crystal & symmetry & system & theory & remark & energy of substitution [eV] \\
\hline
trigonal S1 Se3 Te2 Zr3 & No. 156 & substitutional niobium on the zirconium site (site 3 of 3), substituted fraction x = 1/12 & HSE06+D3(BJ) & doubtful: it includes the strain energy of another functional's geometry & 2.79 \\
monoclinic Ge3 Si5 Ti3 Zr1 & No. 3 & substitutional aluminum on the germanium site (next to 2 Ge, 7 Si, 3 Ti and 2 Zr), substituted fraction x = 1/9 & DFT-HSE06 & - & 0.29 \\
cubic Ag3 P1 Se4 & No. 218 & substitutional tin on the phosphorus site, substituted fraction x = 1/4 & DFT-r2SCAN & - & -0.35 \\
TiTa2B4 & Immm & W substituting for Ta, 1 in 10 & DFT-r2SCAN & - & 0.86 \\
Zn$_{2}$SiO$_{4}$-V & No. 74 & substitutional arsenic on the zinc site (site 2 of 3), substituted fraction x = 1/8 & LAK & doubtful: it includes the strain energy of another functional's geometry & 5.12 \\
monoclinic titanium niobium germanide (Ti$_{3}$Nb$_{3}$Ge$_{4}$) & No. 5 & substitutional antimony on the germanium site (site 2 of 3), substituted fraction x = 1/12 & DFT-HSE06 & - & 1.30 \\
Na2SrO2 & P-3m1 & Y substituting for Sr, 1 in 6 & DFT-HSE06 & - & -0.14 \\
tetragonal Nb-Ga-Al compound Nb$_{2}$Ga$_{3}$Al$_{3}$ & No. 115 & substitutional tantalum on the niobium site, substituted fraction x = 1/8 & BEEF-vdW & doubtful & 0.54 \\
monoclinic B5 In2 N7 & No. 8 & substitutional aluminum on the boron site (site 4 of 5), substituted fraction x = 1/15 & r2SCAN+rVV10 & - & -0.76 \\
A15 Cr$_{3}$Si & - & substitutional antimony on the silicon site, substituted fraction x = 1/8 & DFT-r2SCAN & - & 2.64 \\
orthorhombic Y-Pd-Ga compound YPdGa$_{2}$ & No. 63 & substitutional tin on the gallium site, substituted fraction x = 1/16 & DFT (LDA) & doubtful: it includes the strain energy of another functional's geometry & 0.18 \\
fischesserite (Ag$_{3}$AuSe$_{2}$) & - & substitutional antimony on the selenium site, substituted fraction x = 1/8 & DFT-r2SCAN & - & 0.98 \\
tetragonal Ca-Pd-Bi compound Ca$_{2}$Pd$_{9}$Bi & No. 123 & substitutional zinc on the palladium site (site 1 of 4), substituted fraction x = 1/18 & WC & doubtful: it includes the strain energy of another functional's geometry & -0.22 \\
orthorhombic Ca-Ta-Ir-Ga compound Ca$_{2}$TaIr$_{4}$Ga$_{3}$ & No. 21 & substitutional silicon on the gallium site (4-fold site), substituted fraction x = 1/9 & BLYP & doubtful: it includes the strain energy of another functional's geometry & -0.47 \\
tetragonal zirconium titanium carbide (ZrTi$_{5}$C$_{6}$) & No. 123 & substitutional boron on the carbon site (site 3 of 4), substituted fraction x = 1/24 & DFT-r2SCAN & - & 1.66 \\
VCo2Si3 & R3m & Ni substituting for Co (next to 7 Si and 1 V), 1 in 8 & DFT-PBEsol & - & -0.08 \\
cinnabar-type HgSe & P3221 & Ni substituting for Hg, 1 in 12 & rVV10 & - & 0.76 \\
Au6AgIn2Sb & Cm & Pb substituting for In (10-fold site), 1 in 6 & DFT-PBEsol & - & 0.52 \\
tetragonal barium gold aluminum germanide (BaAuAl$_{2}$Ge) & No. 107 & substitutional antimony on the germanium site, substituted fraction x = 1/5 & TM & doubtful: it includes the strain energy of another functional's geometry & -0.02 \\
GaAl3As4 & R3m & Sn substituting for Al (site 4 of 6), 1 in 18 & DFT (LDA) & doubtful: it includes the strain energy of another functional's geometry & 1.88 \\
Heusler TaCo$_{2}$Al & - & substitutional tungsten on the cobalt site, substituted fraction x = 1/16 & DFT-r2SCAN & - & 2.20 \\
triclinic Pb5 Se8 Te2 Zn5 & No. 1 & substitutional sulfur on the selenium site (site 8 of 8), substituted fraction x = 1/16 & BEEF-vdW & doubtful: it includes the strain energy of another functional's geometry & -0.08 \\
monoclinic yttrium vanadium oxide (Y$_{2}$VO$_{5}$) & No. 15 & substitutional indium on the vanadium site, substituted fraction x = 1/4 & DFT-HSE06 & - & 3.99 \\
Zr3Ir4 & R-3 & Mn substituting for Ir (14-fold site), 1 in 16 & DFT-r2SCAN & - & -0.01 \\
trigonal Al4 As1 Ga2 Sb5 & No. 156 & substitutional silicon on the aluminum site (site 2 of 4), substituted fraction x = 1/16 & DFT-HSE06 & - & 1.79 \\
orthorhombic tantalum niobium molybdenum sulfide (TaNbMo$_{2}$S$_{8}$) & No. 25 & substitutional bismuth on the niobium site, substituted fraction x = 1/4 & DFT-r2SCAN & doubtful: it includes the strain energy of another functional's geometry & 4.79 \\
purple plague (AuAl2) & Fm-3m & Rh substituting for Al, 1 in 32 & DFT-PBEsol & doubtful & 0.89 \\
rhombohedral strontium tin oxide (Sr$_{4}$SnO$_{6}$) & No. 167 & substitutional bismuth on the tin site, substituted fraction x = 1/4 & DFT-PBEsol & - & 2.89 \\
trigonal Al1 B4 In1 N6 & No. 156 & substitutional zinc on the aluminum site, substituted fraction x = 1/4 & DFT-PBEsol & - & 2.80 \\
tetragonal titanium platinum oxide (TiPtO$_{4}$) & No. 109 & substitutional nitrogen on the oxygen site (next to 2 Pt and 1 Ti), substituted fraction x = 1/24 & DFT-r2SCAN & - & 3.03 \\
tetragonal Ba-Pd-Bi compound BaPd$_{4}$Bi$_{2}$ & No. 136 & substitutional antimony on the bismuth site, substituted fraction x = 1/8 & MACE-MPA-0 (machine-learned potential) & - & -0.60 \\
Zr3Sb4 & I4/mmm & Sc substituting for Zr (14-fold site), 1 in 15 & mBEEF & doubtful: it includes the strain energy of another functional's geometry & -0.03 \\